{"compound": "aqueous [Sn(C3H2O4)(OH)]⁻", "system": "distorted trigonal pyramidal, singlet, ligand bound by 2 carboxyl O; ligand, in any protonation state: malonate", "method": "ωB97M-V/SMD//B3LYP-D4 with no outer waters", "q_IAO(Sn) [e]": 1.10, "intrinsic atomic orbital charge on the malonate ligand [e]": -1.49, "net IAO charge on coordinated hydroxide [e]": -0.62, "IAO charge on the most positive H [e]": 0.380}